Calculated properties

When SnLa2Te (C2/c, monoclinic) is calculated with r2SCAN, the r2SCAN work of adhesion to Ag(001) is 1.04 J m-2, the interface energy γ_int with the (001) face of silver from r²SCAN is 0.50 J m-2 and the wetting ratio with the silver (001) surface calculated using the r²SCAN meta-GGA is 0.52.
When PbSb2O6-type SrSb2O6 (P-31m) is calculated with r2SCAN, the r2SCAN work of adhesion to Ag(001) is 0.19 J m-2, the interface energy γ_int with the (001) face of silver from r²SCAN is 1.74 J m-2 and the wetting ratio with the silver (001) surface calculated using the r²SCAN meta-GGA is 0.09.